{"compound": "CsK3Ag2Bi2", "space_group": "Pm", "method": "PBE+D3(BJ)", "remark": "doubtful", "hole mass (harmonic mean over directions) [m_e]": 1.431}
{"compound": "AgP2SbSe6", "space_group": "C2", "system": "sheet, 2 layers", "method": "PBE+D3(BJ)", "hole mass (harmonic mean over directions) [m_e]": 0.863}
{"compound": "LiAgBa2F6", "space_group": "Fm-3m", "method": "r2SCAN", "remark": "doubtful", "hole mass (harmonic mean over directions) [m_e]": 3.602}
{"compound": "La3AlO6", "space_group": "Cmc2_1", "method": "RPBE", "remark": "doubtful", "hole mass (harmonic mean over directions) [m_e]": 2.774}
{"compound": "2H-WSSe", "space_group": "P6_3mc", "method": "LDA", "hole mass (harmonic mean over directions) [m_e]": 0.728}
{"compound": "CsNiCl3 (cesium nickel trichloride)", "space_group": "P6_3/mmc", "method": "PBEsol", "remark": "doubtful", "hole mass (harmonic mean over directions) [m_e]": 1.568}
{"compound": "Al4B4N4AsP3", "space_group": "P-6m2", "method": "r2SCAN+rVV10", "remark": "doubtful: the gap is so narrow that the bands may be inverted", "hole mass (harmonic mean over directions) [m_e]": 0.188}
{"compound": "Mg4Zn2CdO7", "space_group": "C2/m", "method": "PBEsol", "hole mass (harmonic mean over directions) [m_e]": 1.216}
{"compound": "LaBi3Al4O12", "space_group": "Im-3m", "method": "PBEsol", "hole mass (harmonic mean over directions) [m_e]": 1.208}
{"compound": "Ga2AlBAs4", "space_group": "Pm", "method": "PBE", "hole mass (harmonic mean over directions) [m_e]": 0.123, "shear modulus (Hill average) [GPa]": 48.25, "Young's modulus (Hill average) [GPa]": 118.8, "highest zone-centre vibration of the computed cell [cm⁻¹]": 569.1, "energy of mixing from GaAlAs2 and GaBAs2 in the Pmn21 structure [meV/atom]": 41.75}
{"compound": "YScNb2O8", "space_group": "P2", "method": "PBEsol", "remark": "doubtful", "hole mass (harmonic mean over directions) [m_e]": 2.369}
{"compound": "Mg3ZnS4", "space_group": "Cmmm", "method": "PBEsol+D3", "remark": "doubtful", "hole mass (harmonic mean over directions) [m_e]": 0.721}
{"compound": "GeHfSiO6", "space_group": "P2", "method": "PBE", "remark": "doubtful", "hole mass (harmonic mean over directions) [m_e]": 2.671}
{"compound": "BiTeCl (bismuth telluride chloride)", "space_group": "P6_3mc", "method": "r2SCAN+D3(BJ)", "hole mass (harmonic mean over directions) [m_e]": 0.736}
{"compound": "Sn3MgO4", "space_group": "Amm2", "method": "vdW-DF", "hole mass (harmonic mean over directions) [m_e]": 0.937}
{"compound": "Cs2TeBr3Cl3", "space_group": "Fmm2", "method": "r2SCAN", "hole mass (harmonic mean over directions) [m_e]": 1.462}
{"compound": "Al8As3PSb4", "space_group": "I-4m2", "method": "r2SCAN+D3(BJ)", "hole mass (harmonic mean over directions) [m_e]": 0.237, "energy of mixing from Al2AsSb and Al2PSb in the P-4m2 structure [meV/atom]": 1.318}
{"compound": "Sc2Al5InO12", "space_group": "R3", "method": "PBE", "hole mass (harmonic mean over directions) [m_e]": 2.624}
{"compound": "MgCdAl4S8", "space_group": "F-43m", "method": "PBE", "hole mass (harmonic mean over directions) [m_e]": 0.858}
{"compound": "Cu4Br3Cl", "space_group": "P-43m", "method": "LDA", "hole mass (harmonic mean over directions) [m_e]": 0.582, "shear modulus (Hill average) [GPa]": 10.15, "Young's modulus (Hill average) [GPa]": 28.90, "highest zone-centre vibration of the computed cell [cm⁻¹]": 258.0, "energy of mixing from CuCl and CuBr in the F-43m structure [meV/atom]": 2.497, "Poisson's ratio (Hill average)": 0.424}
{"compound": "HgSbSeS2", "system": "sheet", "method": "PBEsol+D3", "hole mass (harmonic mean over directions) [m_e]": 0.463}
{"compound": "Sb4Se3Te3", "space_group": "C2/m", "system": "sheet, 1 layer", "method": "PBE+D3(BJ)", "remark": "doubtful", "hole mass (harmonic mean over directions) [m_e]": 1.041}
{"compound": "YNbO4", "space_group": "P2/c", "method": "rVV10", "hole mass (harmonic mean over directions) [m_e]": 1.732}
{"compound": "Cd4MgZn3Te8", "space_group": "I-4m2", "method": "r2SCAN", "hole mass (harmonic mean over directions) [m_e]": 0.243}
{"compound": "SnGeF4", "space_group": "C222_1", "method": "PBE", "hole mass (harmonic mean over directions) [m_e]": 1.480, "shear modulus (Hill average) [GPa]": 6.04, "Young's modulus (Hill average) [GPa]": 14.41, "highest zone-centre vibration of the computed cell [cm⁻¹]": 469.3, "energy of mixing from SnF2 and GeF2 in the P41212 structure [meV/atom]": -0.334, "Poisson's ratio (Hill average)": 0.192}
{"compound": "Hf2TiSi3O12", "space_group": "P2", "method": "PBEsol", "remark": "doubtful", "hole mass (harmonic mean over directions) [m_e]": 2.215}
{"compound": "Al6PAs5", "space_group": "Pm", "method": "r2SCAN", "hole mass (harmonic mean over directions) [m_e]": 0.282}
{"compound": "ZrSiN2O", "space_group": "Cc", "method": "PBEsol", "remark": "doubtful", "hole mass (harmonic mean over directions) [m_e]": 1.897}
{"compound": "InGaSTe", "space_group": "Pmn2_1", "method": "PBEsol", "hole mass (harmonic mean over directions) [m_e]": 0.359, "shear modulus (Hill average) [GPa]": 21.75, "Young's modulus (Hill average) [GPa]": 52.79, "Poisson's ratio (Hill average)": 0.214, "longitudinal speed of sound in a polycrystal [km/s]": 3.236}
{"compound": "ZnSnO3", "space_group": "C2/m", "method": "LDA", "remark": "doubtful", "hole mass (harmonic mean over directions) [m_e]": 1.637}
{"compound": "Mo2TeSSe2", "system": "sheet", "method": "PBEsol", "hole mass (harmonic mean over directions) [m_e]": 0.679, "energy of mixing from MoSSe and MoTeSe as such sheets [meV/atom]": 0.321}
{"compound": "TlGaTeSe", "space_group": "Ima2", "method": "PW91", "remark": "doubtful: the gap is so narrow that the bands may be inverted", "hole mass (harmonic mean over directions) [m_e]": 0.372}